With r²SCAN+rVV10, we obtain for Br₃ClI₄Sr₄ in P1 (remark: doubtful: the cell and its end members may not have kept one structure) an enthalpy of mixing ΔH_mix from the C2/m end members SrBrI and SrClI of 9.782 meV per atom.
With BEEF-vdW, we obtain for BrClI₂Sr₂ in Cm (remark: doubtful: the cell and its end members may not have kept one structure) an enthalpy of mixing ΔH_mix from the C2/m end members SrBrI and SrClI of 4.287 meV per atom.
Calculations on BrCl₃I₄Sr₄ in P1 with rVV10 (remark: doubtful: the cell and its end members may not have kept one structure) yield an enthalpy of mixing ΔH_mix from the C2/m end members SrBrI and SrClI of 25.19 meV per atom.